DFT results

PBE predicts that spherocobaltite (cobalt carbonate) (remark: not the ground state) has a net magnetization of 0.60 μ_B/atom.

LDA gives ordered Sn0.2Si0.8C (space group R3m, rhombohedral) (biaxially strained by +2.4% in the (10-10) plane, cell otherwise fixed) a total energy per atom referenced to zero strain of 20.26 meV atom⁻¹ and an average of the two in-plane principal stresses (tension taken as positive) of 11.53 GPa.

PBEsol gives Zn2Mn2N (space group Cmmm, orthorhombic) (remark: not the ground state) a volume of 11.2 A^3/atom.

optB88-vdW gives a sheet of ZrHfS2Se2 a CBM depth below vacuum of 5.30 eV.

PET-OMat-S (machine-learned potential) predicts that NiCo4Rh (space group Cm, monoclinic) (+2% (001) biaxial strain) has a total energy per atom referenced to zero strain of 7.814 meV atom⁻¹ and an average of the two in-plane principal stresses (tension taken as positive) of 5.184 GPa.

revTPSS predicts that SnGe (space group R-3m) (+3% biaxial strain in the (0001) plane) has a volume of 30.4 A^3/atom.

PBEsol predicts that Co3Cd3Mg2O8 (space group Pm, monoclinic) (remark: not the ground state) has a density of 5.516 g cm⁻³, a mean nearest-neighbour distance of 1.985 Å, a lattice parameter along the a axis of 5.750 Å, a lattice parameter b of 3.328 Å, a c-axis lattice parameter of 11.06 Å and a lattice angle β of the conventional cell of 100.8 degrees.

r²SCAN+D3(BJ) predicts that SnHfS4 (space group P-3m1, trigonal) (uniaxial strain ∥ [11-20]: +1.6%, transverse dimensions constant) has a mean nearest-neighbour distance of 2.548 Å, a shortest S–neighbor distance in the first coordination shell of 2.537 Å and a largest S–ligand distance in the first coordination shell of 2.578 Å.

LDA predicts that A15 trimolybdenum silicide (space group Pm-3n, cubic) (remark: doubtful) has a DOS at the Fermi level of 0.492 states/eV per atom.

AM05 gives marcasite-type RuAs2 (space group Pnnm) an enthalpy of formation of -0.42 eV/atom.

r2SCAN gives Ti3PdSi4 (space group Pm) a volume of 14.8 A^3/atom.

MACE-MPA-0 (machine-learned potential) predicts that KNaTaNbO6 (space group Pmmm) (-1.6% biaxial strain in the (100) plane) has a total energy per atom referenced to zero strain of 9.201 meV atom⁻¹ and an average of the two in-plane principal stresses (tension taken as positive) of -7.377 GPa.